Calculated properties

With r2SCAN+rVV10, we obtain for a free-standing (011) film of 8 cation layers cut from monoclinic (P21/c) ZrO2 (with 4 H2O taken up on each face per 38 Å² cell) (remark: not checked against measurements; some molecules are loosely bound and turn easily; sensitive to the arrangement of H) a magnitude of the vacuum potential step across the slab of 0.01 eV and a Δ(E_vac − E_VBM) relative to the bare film (bulk VBM, mean of the two faces) of -0.95 eV.